Computed values

K2AlF6 in P-3m1 (under 15 GPa pressure) was studied in LAK, where its density of states within about 0.2 eV of the Fermi level equals 1.214 states/eV per atom.
Measurements on VPt3 (phase not stated) find an ordered moment of 1 μB (for V, 1.7 K, atomically ordered). Within r²SCAN-L, VPt3 in Pm-3m is found to have a density of states within about 0.2 eV of the Fermi level of 1.076 states/eV per atom, a spin polarisation near the Fermi level of 67.90 % and a largest spin moment on one atom of 1.549 μB.
ZrSeTe in P21/m (at 2 GPa) was studied in r²SCAN+rVV10, where its density of states within about 0.2 eV of the Fermi level equals 0.145 states/eV per atom.
Within WC, LaRu2GeSi in I4mm (+2.25% (001) biaxial strain) is found to have a density of states within about 0.2 eV of the Fermi level of 0.454 states/eV per atom.
Within r²SCAN+SOC, Zn2InSb2 in I4/mmm is found to have a density of states within about 0.2 eV of the Fermi level of 0.310 states/eV per atom and an energy relative to the P-3m1 structure of 71.67 meV/atom.
SrNi2Pb2 in I4/mmm was studied in DFT (LDA), where its density of states within about 0.2 eV of the Fermi level equals 0.653 states/eV per atom.
Within DFT-PBEsol, plutonium telluride (PuTe) in Pm-3m is found to have a density of states within about 0.2 eV of the Fermi level of 2.208 states/eV per atom, a mean Fermi velocity of 0.893 10⁵ m/s, a spin polarisation near the Fermi level of 94.31 %, a shear modulus (Hill average) of 38.26 GPa, a Young's modulus (Hill average) of 96.49 GPa and an elastic constant C11 of 116.5 GPa.
ZnHfNbC in P2/m was studied in DFT (r2SCAN), where its density of states within about 0.2 eV of the Fermi level equals 0.493 states/eV per atom, its shear modulus (Hill average) equals 61.44 GPa, its Young's modulus (Hill average) equals 161.8 GPa, its Poisson's ratio (Hill average) equals 0.317, its longitudinal speed of sound in a polycrystal equals 4.904 km/s and its transverse speed of sound in a polycrystal equals 2.540 km/s.